Simulation summary

At the TASK level, near-interface oxygen vacancy in a-SiO2/a-InGaZnO4 (3.0 Å from interface 2 in a-SiO2, coordinated by 2 Si) (remark: one site in one model; a metastable level in HSE06; the same calculation in HSE06 missed its lab check) shows a (+1/0) charge transition level above the a-InGaZnO4 VBM of 1.76 eV. At the TASK level, V_O with 2 added H near the a-Al2O3/a-InGaZnO4 interface (at a depth of 6.6 Å in amorphous InGaZnO4 from interface 2) (remark: one site in one model; a metastable level in HSE06; the glass itself may hold the carrier; the passivant doesn't stay bonded at the defect; includes a wider rearrangement of the stack; the same calculation in HSE06 missed its lab check) shows a (+3/+2) charge transition level above the a-InGaZnO4 VBM of 0.28 eV.